First-principles data

Task: estimate the LAK on r²SCAN geometries result for an O atom (neighbours Ga at 1.86 Å (which has 4 O), In at 2.02 Å (4 O), In at 2.34 Å (5 O); 1.7 Å from the defect) at an O vacancy (charge +2; the missing O was bonded to 2 In and 1 Ga; nearest metals In at 1.6 Å, Ga at 2.6 Å, In at 2.6 Å, Ga at 3.1 Å and Ga at 3.6 Å) in amorphous In-Ga-O with In:Ga = 1:2 (remark: such values missed their lab check; a learned potential made the glass; includes a lasting rearrangement of the glass).
Answer: C_Q(¹⁷O) 6.75 MHz and EFG tensor asymmetry 0.20

Task: estimate the DFT-HSE06 result for Ti-site Ni (Ni_Ti) in rutile TiO2 in P42/mnm (charge +1, spin 1/2, about C1 symmetry) (remark: this charge is never the stable one; the ground state is unsure).
Answer: spin population summed over all Ni atoms -0.03 electrons, spin population summed over all O atoms 1.07 electrons and spin population summed over all Ti atoms -0.04 electrons

Q: What does ωB97M-V with measured sublimation enthalpies give for the reaction Ru(CH2CHCHCH2)(PhEt)(g) + 4 CH3CH(CH3)OH(g) → Ru(s) + 4 CH3C(CH3)O(g) + 6 C2H4(g) (PhEt: ethylbenzene) (remark: this method missed its lab check)?
A: The enthalpy of reaction at 298 K is 3.10 eV.

Task: estimate the HSE06 on r²SCAN geometries result for a Zn atom (bonded to 4 O at 1.88 to 2.13 Å) in amorphous In-Ga-Zn oxide (In:Ga:Zn = 2:3:1) (defect-free, quenched sample 4) (remark: such values missed their lab check; a learned potential made the glass; the sign means little, as η is near 1).
Answer: electric quadrupole interaction constant C_Q(⁶⁷Zn) 21.9 MHz

Q: What does rev-vdW-DF2 give for solid Co(C6H12N3S2)3 (C6H12N3S2 has SMILES CN(C)C(=S)N=C([S-])N(C)C) (molecular crystal, space group Pca21, 4 formula units per primitive cell)?
A: The lowest optical phonon frequency at q = 0 is 13 cm-1.

Q: What does rev-vdW-DF2 give for the reaction HCOOH* → COOH* + H* on Ir(111) precovered with 1.2 (EtCp) per nm² (1.61 nm² cell)?
A: The stretched C-H bond length in the TS geometry (bond breaking) is 1.18 Å, the absolute value of the transition-state imaginary frequency, frozen slab is 106 cm-1, the Bader charge on the adsorbate in the transition state (net) is -0.40 e and the ZPE difference between transition state and initial state is -0.06 eV.

Task: estimate the RPBE on r²SCAN geometries result for vacancy-mediated migration of Na in RuSi (ruthenium silicide) in Pm-3m (on Ru's site, paired with a vacancy of Ru, rich limits set by the pure elements or spontaneous vacancies, ignoring other compounds) (remark: the same calculation in r2SCAN missed its lab check; an upper bound; sensitive to the numerical settings; diffusion in real samples may be far faster).
Answer: Q with thermal equilibrium vacancies (Ru-rich limit) 4.24 eV and Q with thermal equilibrium vacancies (Si-rich limit) 3.77 eV

Task: estimate the r²SCAN+rVV10 result for Br-for-NH2 exchanged GaN(10-10) at 1.0 per nm², with one NH2 on each top Ga and one H on each top N before the exchange (0.99 nm² cell) (remark: from a provisional projection).
Answer: mean Br-Ga ICOHP for added Br bonded to 1 Ga -5.66 eV and mean bromine–gallium bond order (ICOBI) for added bromine bound to 1 Ga 0.78

Task: estimate the r²SCAN on r²SCAN+rVV10 geometries result for one Ne atom in non-crystalline Sc2O3 (at one cell's lowest site, centred 1.94 Å from the nearest atom of the undisturbed glass, closest contact Ne to O 2.42 Å) (remark: not checked against measurements; a learned potential made the glass; bonds of the glass change).
Answer: energy of solution from the gas phase (negative if energetically favourable) 0.91 eV

Task: estimate the r²SCAN+rVV10 result for the reaction GaCl3(g) + H* → GaCl2* + HCl(g) (exchange with a surface group; the molecule's Cl atom bonds to the surface group's H atom, and the rest of the molecule stays on the surface) at a surface P atom on (001)-oriented GaP (2×2 surface, H-covered) (one H on each dimer, 1.18 nm² cell) (remark: not checked against measurements; no saddle was found).
Answer: activation energy E_a measured from the adsorbed state 2.17 eV

Q: What does ωB97M-V/C-PCM//B3LYP-D4 give for Si-Si bond oxidation by H2O2 in water (silicon cluster model Si(SiH3)F2-SiH3) (6 further explicit waters, etchant at 1 mol/L, multistep oxidation) (remark: this method missed its lab check; in ωB97M-V/SMD it lies below a neighboring minimum, so is no barrier from that side)?
A: The ΔG at 25 °C from the separated reactants to the first transition state (Si–O bond formation with hydrogen transfer) is 29.7 kJ mol⁻¹.

Task: estimate the DFT-r2SCAN result for interstitial S in WN in Pm-3m (most stable site, S takes a site of N and pushes that atom out, S next to 4 W and 8 N, host N displaced off the lattice sites).
Answer: QTAIM atomic charge q(S) -1.01 e and Bader atomic volume of sulfur 15.4 Å³

Task: estimate the harmonic transition-state theory on optB88-vdW//rev-vdW-DF2 result for *CH3OH + *I → *CH3O + *HI on Mo(111) (remark: the same calculation in rev-vdW-DF2 missed its lab check on barriers).
Answer: log10 k_fwd (s⁻¹ per site, unit coverages) at 200 °C 0.4, log10 k_fwd (s⁻¹ per site, unit coverages) at 300 °C 2.6, log10 k_fwd (s⁻¹ per site, unit coverages) at 400 °C 4.2 and log10 of the backward rate constant in site⁻¹ s⁻¹ at 300 °C and unit coverages 13.1

Task: estimate the r²SCAN+rVV10//rev-vdW-DF2 result for AlH3(N(CH3)3) adsorbed on Al-terminated Al3Ti(110) precovered with 15.0 F per nm² (1.4 nm² cell) (remark: the same calculation in rev-vdW-DF2 missed its lab check on clean surfaces; the surface itself rearranges; the layer rearranges into a lower form than its reference; an adsorbed state may be short-lived; it may split as it lands; may include a further rebuilding of the surface; it binds differently on the clean surface).
Answer: change in E_ads with respect to the pristine surface (positive = less strongly bound) 0.91 eV

Task: estimate the HSE06 (partly with r²SCAN force constants) + T-matrix and Boltzmann transport result for Ga-site Cr (Cr_Ga) in beta-Ga2O3 in C2/m (octahedral Ga site, charge +1, 2 unpaired electrons, no free-carrier scattering, 1e20 defects/cm³) (remark: the same calculation in r2SCAN missed its lab check on dopants that give free carriers; leaves out scattering by the defect's spin or reorientation; the change in the bonds probably reaches beyond the atoms calculated; the longest shear waves are probably too slow).
Answer: average mass-only phonon-defect scattering rate at 1 THz 0.0050 ns⁻¹

Task: estimate the DFT-r2SCAN result for Sn on Hf's site next to interstitial Li in monoclinic HfO2 in P21/c (net spin 1 μB at charge 0 and 0 μB at charge -1, in a metastable form at charge 0) (remark: one charge is never the lowest (negative U); such barriers missed their lab check, and real ones can be far lower).
Answer: classical electron capture barrier at charge 0 from the configuration coordinate diagram 0.02 eV and Marcus electron-capture barrier, q = 0 0.01 eV